Computed values

According to r2SCAN, the cubic CaLaInGa(110) surface (F-43m) (8.0 Å thin film) has an average nearest-neighbor distance ⟨dNN⟩ of 3.245 angstrom and a slab thickness d between the centres of the outermost atoms of 5.682 angstrom.